1. LaYCo2Ga2 (space group P-3m1): r2SCAN average spin moment per Co atom including induced moments 1.21 μB
2. Ca2Cu3AgSb4 (space group P-4m2, No. 115): r2SCAN Im ε_inter at ħω = 0.5 eV 34, Im ε_inter at ħω = 0.75 eV 17, Im ε_inter at ħω = 1 eV 11, Im ε_inter at ħω = 1.25 eV 6.4, Im ε_inter at ħω = 1.5 eV 4.9, Im ε_inter at ħω = 2 eV 13
3. Ba(OCN)I (space group Pnma, No. 62): r2SCAN B/G 2.09, longitudinal sound velocity 3.38 km s⁻¹, transverse acoustic velocity 1.83 km s⁻¹, mean acoustic wave velocity 2.04 km s⁻¹, Debye temperature T_D 211 K, κ_min 0.47 W/m-K
4. Ca3TaAs3O (space group Pnma): r²SCAN shifted to the HSE06 gap calculated absorption onset relative to the band gap 0.11 eV, direct optical absorption onset E_onset at 10 μm⁻¹ 2.28 eV, optical absorption coefficient for vertical transitions at a wavelength of 589 nm 2.2 per μm, ideal solar cell efficiency for a 0.5 μm thick absorber with direct absorption only 21.3 %
5. rock-salt RbI: r²SCAN+rVV10 density-of-states mass of conduction electrons 0.34 m_0, N_c at 300 K 4.9e+18 cm^-3, energy difference between the first and second conduction bands 2.12 eV, effective hole mass 2.4 m_0, hole density-of-states effective mass 4.7 m_0, VB effective density of states at 300 K 2.6e+20 cm^-3
6. Au2UI8 (space group P-1, No. 2): r²SCAN+rVV10 density of states at the Fermi level 0.092 per eV per atom
7. Ca5Ir19Si12 (space group P-62m, No. 189): r2SCAN density of states at the Fermi level 0.30 per eV per atom
8. MgPdAuGa (space group F-43m, No. 216): r2SCAN volume per atom 15.8 Å^3/atom
9. ScAuZn (space group P-62m, No. 189): r2SCAN plasma energy ħω_p 3.84 eV, v_F,rms 3.43 ×10⁵ m/s, interconnect figure of merit ρλ 15.4 ×10⁻¹⁶ Ω m², plasma frequency along the direction where it is lowest 2.95 eV, ħω_p (max) 5.17 eV, resistivity–mean free path product along the best axis 8.27 ×10⁻¹⁶ Ω m²
10. La2PdPt3Sn2 (space group P3m1): r2SCAN mean net atomic charge of La from Bader analysis 1.65 e, mean net atomic charge of Pd from Bader analysis -0.67 e, mean net atomic charge of Pt from Bader analysis -1.17 e, mean net atomic charge of Sn from Bader analysis 0.44 e
11. WCo4Ni15 (space group P4/mmm, No. 123): r2SCAN net spin moment 0.00 μB/atom
12. Fe3CoPt12 (space group P4/mmm, No. 123): r2SCAN average Bader volume per Fe atom 9.5 Å³, average Bader volume per Co atom 9.8 Å³, average Bader volume per Pt atom 16.3 Å³
13. MgRh6Bi4 (space group P-6m2, No. 187): r2SCAN shortest Rh–Bi distance 2.63 Å, shortest Mg–Bi distance 3.22 Å
14. Cu2AsTeSe2 (space group Cmc21): r2SCAN magnitude of the As quadrupole coupling constant 76.2 MHz, As NQR frequency ν_NQR (highest line) 39.5 MHz, EFG V_zz (Te) 43.4 ×10²¹ V/m², electric field gradient asymmetry η at the tellurium nucleus 0.41, EFG V_zz (Se) 29.2 ×10²¹ V/m², electric field gradient asymmetry η at the selenium nucleus 0.16
15. RbK3Cu2As2 (space group Pm): r²SCAN+rVV10 shortest Cu–As distance 2.32 Å, shortest K–As distance 3.37 Å, nearest-neighbour K–K distance 3.39 Å, shortest Rb–K distance 3.41 Å
16. C20H18CdN8O10 (space group P-1, No. 2): r²SCAN+rVV10 calculated lowest direct bandgap 1.84 eV